DFT results

CsSrH3 (space group Pm-3m, No. 221) by hybrid DFT (HSE06) -> theoretical band gap 3.85 eV
CsAu2P (space group I41/amd, No. 141) by r2SCAN+rVV10 -> net moment 0.00 μB/atom
Cs2TlSrBr5 (space group Ima2, No. 46) by DFT (r2SCAN) -> volume 47.0 Å³/atom
Pb2SbTe2 (space group R-3m, No. 166), no spin by r2SCAN+rVV10 -> volume 33.1 Å³/atom